DyTaO$_4$ (dysprosium tantalate) (P2/c), (0 1 0) facet, thickness t = 5.4 Å by hybrid DFT (HSE06) (remark: not the ground state) → maximum local spin moment 4.912 μB
YFeF$_6$ (Fm$\bar{3}$m) by N12 → maximum local spin moment 4.111 μB
LaCrCl$_3$F$_3$ (Fmm2) by RS-DDH → maximum local spin moment 2.588 μB
KH$_3$Cu$_2$Se$_2$O$_{10}$ (C2/m) by DFT-LDA → maximum local spin moment 0.000 μB